formula & symmetry & system & method & result \\
\hline
CaY6Se8 & Fm-3m & S substituting for Se (5-fold site), 12.5% S & TASK & density of states within about 0.4 eV of the Fermi level 0.227 states/eV per atom \\
HfZr4BN4 & Cm & - & PET-MAD-S 1.6 (machine-learned potential) & bulk modulus 220 GPa \\
GaSi$_{3}$C$_{3}$N & Pm, monoclinic & neutral vacancy on the Ga sublattice ($\mathrm{V_{Ga}}$), 32-atom supercell & hybrid DFT (HSE06) & calculated widest gap near the Fermi level 1.334 eV; calculated gap between filled and empty levels 0.251 eV; net spin moment of the cell 3 μB; largest spin moment on one atom 0.501 μB \\
(101) BaMgAu surface & P4/nmm, tetragonal & film thickness 7.9 Å & hybrid DFT (HSE06) & calculated band gap 0.00 eV \\
Ba$_{2}$Sr$_{2}$PbGeS$_{8}$ & Pm, monoclinic & - & DFT (PBEsol) & volume 26.9 Å³/atom \\
Ti5Sb & Cmmm & (010) surface, 6.5 Å film & hybrid DFT (HSE06) & calculated band gap 0.00 eV \\
Ni$_{2}$RhAl$_{4}$ & I4/mmm, tetragonal & - & PET-OMat-S (machine-learned potential) & volume 14.0 Å³/atom \\
MoMn$_{2}$B$_{4}$ & Immm, orthorhombic & neutral vacancy on the B sublattice ($\mathrm{V_{B}}$) (3-fold site), 35-atom supercell & hybrid DFT (HSE06) & density of states within about 0.4 eV of the Fermi level 0.232 states/eV per atom; spin polarisation near the Fermi level 9.30 %; net spin moment of the cell 26.99 μB; largest spin moment on one atom 3.058 μB \\